Computed values

Nb2CoCuAl4 [R-3m, no. 166] | OFR2 | DOS near E_F (about ±0.2 eV) 0.707 states/eV per atom